First-principles data

HSE06+D3 gives C6H6N2O4Se (Cc) a mean distance from the Se site to its 4 nearest neighbours of 1.729 Å.